Cu9Ni2Y3 [Immm]
functional: DFT (r2SCAN)
unscreened plasma energy of free electrons: 3.81 eV
least unscreened plasma energy over polarisations: 2.97 eV
lowest plasmon: 12.66 eV
plasmonic quality −ε1/ε2 at 633 nm: 0.52
sunlight absorbed by an opaque piece: 34 %
daylight through a 10 nm film: 28 %

Ba4Cd3Tl [I4/mmm]
functional: DFT (r2SCAN)
colour CIELAB (L*): 83
colour CIELAB (a*): -2
colour CIELAB (b*): 1
colour CIELAB (C*): 2